monoclinic ZrO2 (P2_1/c), Cl at the O position next to Sc at the Zr position, ground-state configuration in each charge state by DD-r2SCAN (remark: its two charges lie on unlike sites or axes; not checked against measurements) → (+2/0) CTL above the VBM 1.18 eV, pressure coefficient of the (+2/0) charge transition level with respect to the valence band edge -5 meV/GPa, pressure coefficient of the (+2/0) transition level relative to the conduction band, as depth below the CBM 7 meV/GPa
wurtzite BeO (P6_3mc), F at the O position next to Li at the Be position, ground-state configuration in each charge state by HSEsol (remark: not checked against measurements) → (+1/0) CTL above the VBM 0.15 eV, pressure coefficient of the (+1/0) charge transition level with respect to the valence band edge -8 meV/GPa, pressure coefficient of the (+1/0) transition level relative to the conduction band, as depth below the CBM 57 meV/GPa